At the HSE06 + spin-orbit coupling level, electron transport in Zn2In2S5 (R3m) shows a S (300 K, doping 1e+18 cm⁻³) of -291 μV/K, a S (300 K, doping 1e+19 cm⁻³) of -120 μV/K and a S (300 K, doping 1e+20 cm⁻³) of -33 μV/K.